With PBE, we obtain for rock salt magnesium selenide a static εr of 19.7.
Calculations on Na₂ZnSi₂O₆ [No. 43] (under uniaxial strain of +2.25% in the [010] direction, other dimensions fixed) with PBE yield a strain energy per atom of 1.938 meV/atom and a stress along the uniaxial loading direction (positive for tension) of 2.347 GPa.
With LAK, we obtain for ordered W₀.₅Mo₀.₅Ge₀.₅Si₁.₅ [No. 99] (under biaxial strain of +1.2% in the (001) plane) a calculated electronic band gap of 0.00 eV.
Calculations on SrPbHfTiO₆ [No. 47] (under biaxial strain of -3% in the (001) plane) with PBEsol yield a largest Ti–ligand distance in the first coordination shell of 1.955 Å and a strain along the (001) plane normal of 2.269 %.
Calculations on Fe₅Co₄Pd [No. 123] (under biaxial strain of +1% in the (001) plane) with PET-OMat-S (machine-learned potential) yield a strain energy per atom of 0.951 meV/atom and an average in-plane normal stress (+ tensile, − compressive) of 1.235 GPa.
Calculations on Cs3BiSbBr9 [P3m1] (+3.38% shear strain between [11-20] and [1-100]) with PBEsol yield a mean nearest-neighbour distance of 2.997 Å, a smallest first-neighbour distance of antimony of 2.652 Å and a largest Sb–ligand distance in the first coordination shell of 2.930 Å.
With r2SCAN+D3(BJ), we obtain for NaSbO₃ (sodium antimonate) [No. 63] (remark: doubtful: it includes the strain energy of another functional's geometry) a relative energy E_rel (reference: Pnma structure) of 11.13 meV/atom.
With PBEsol, we obtain for Pb₂TiSnO₆ [No. 107] (under biaxial strain of -1% in the (001) plane) a V/N of 12.8 A^3/atom.
With LAK, we obtain for Hf3SiO8 [Immm] a hole effective mass (harmonic mean over directions) of 1.760 m_e.
With PBE+D3(BJ), we obtain for ReWS₄ [No. 187] (using the TaWS₄ cell parameters) a net magnetic moment μ of 0.08 Bohr magnetons per atom.
Calculations on PdTe2 [P-3m1] with LDA yield a mean density of states in a window of roughly ±0.2 eV centred on EF of 0.508 states/eV per atom.
With PET-MAD-S 1.6 (machine-learned potential), we obtain for ordered AlAs₀.₅Sb₀.₅ [No. 115] a second-order elastic constant C44 of 27.57 GPa.
Calculations on FeAuNi₂ [No. 51] with EAM (force field) yield a bulk modulus B of 130 GPa.
With MACE-MPA-0 (machine-learned potential), we obtain for RhCoAl2 [P4/mmm] (-0.75% uniaxial strain along [100]) a strain energy per atom of 0.641 meV/atom and a stress along the uniaxial loading direction (positive for tension) of -2.156 GPa.
Calculations on SiC [Pm] with WC yield a mean density of states in a window of roughly ±0.2 eV centred on EF of 0.207 states/eV per atom.
Calculations on Ti₃Nb₃Al₂C₄ [No. 164] (+3% (0001) biaxial strain, out-of-plane dimension fixed) with PBEsol yield a calculated electronic band gap of 0.00 eV.
In experiments on PbCl2 (Pnma), the band gap is 4.88 eV (orthorhombic, 298 K). With PBE0@PBE, we obtain for cotunnite (lead chloride) [No. 62] a calculated lowest direct band-gap energy E_dir of 5.714 eV.
Calculations on CdSc₂Te₄ [No. 82] with LDA yield a V/N of 33.5 A^3/atom.
With SevenNet-l3i5 (machine-learned potential), we obtain for Hf₃NbO₈ [No. 121] a V/N of 11.4 A^3/atom.
Calculations on Au₂AgIn [No. 25] with PBEsol yield a V/N of 17.9 A^3/atom.
With PBE, we obtain for KMnS₂ [No. 15] (under uniaxial strain of +1.6% in the [100] direction, other dimensions fixed) a mean nearest-neighbour distance of 2.473 Å, a smallest first-neighbour distance of potassium of 3.338 Å and a largest K–ligand distance in the first coordination shell of 3.552 Å.
Calculations on TaGe [No. 216] with PBE yield a mean density of states in a window of roughly ±0.2 eV centred on EF of 0.857 states/eV per atom, an average vF of 3.645 10⁵ m/s, a second-order elastic constant C11 of 97.75 GPa, a second-order elastic constant C12 of 84.59 GPa and a second-order elastic constant C44 of -11.59 GPa.
With LDA, we obtain for Nb₂S₅ [No. 12] (remark: doubtful: it includes the strain energy of another functional's geometry) an E_form of -0.66 eV atom⁻¹.
With PET-OMat-S (machine-learned potential), we obtain for Mn₂FeTe₃ [No. 167] a V/N of 21.6 A^3/atom.